Simulation summary

Crystal	Symmetry	Method	Absorption of a small sphere in water (400 to 700 nm) [μm²/μm³]	Absorption of a small sphere in water (700 to 1350 nm) [μm²/μm³]
Ca2Pd6P3	P-62m	r²SCAN	16	5.1
HfCu4ZnAl2	R-3m, no. 166	r²SCAN	15	5.6
ScTiBe2Si2	P-3m1, no. 164	r²SCAN	15	6.0
Mg4PdAg3	P4/mmm, no. 123	r²SCAN	18	1.9
Sc3Rh4Ga8	Fm-3m	r²SCAN	17	7.2
Co3InSnS2	R-3m, no. 166	r²SCAN	12	5.3
Zr3AlC2 MAX phase	-	r²SCAN	14	6.9
YPd8In2	C2/m	r²SCAN	19	5.5
IrS2	P-1, no. 2	r²SCAN+rVV10	8.3	1.8
Ca2Ir5InSi2	P4/mbm, no. 127	r²SCAN	20	4.6
YbRu2P2	I4/mmm, no. 139	r²SCAN	16	7.5
MgNi7Sb2	I4/mmm, no. 139	r²SCAN	20	3.5
Th2Ni4ZnSi3	P-4m2	r²SCAN	16	6.5
Ba2PdPaO6	P4/mmm, no. 123	r²SCAN	10	23
NbV4W3	Pmmm, no. 47	r²SCAN	11	5.0
Ca2AuGa7	P-4m2, no. 115	r²SCAN	11	5.1
La2Rh3AgSb4	P-4m2, no. 115	r²SCAN	17	8.6
Ta2CrB2	P4/mbm, no. 127	r²SCAN	11	3.7
Sc3FePd2	P4/mmm	r²SCAN	25	6.0
BaMgInSn2	I-4m2, no. 119	r²SCAN	12	5.3
La2Cu2Zn15	R-3m, no. 166	r²SCAN	13	4.1
CaGeSi	C2/m, no. 12	r²SCAN	7.3	1.5
BaSrIrSi	R3m, no. 160	r²SCAN+rVV10	28	9.3
LaRhZn	P-62m, no. 189	r²SCAN	15	4.9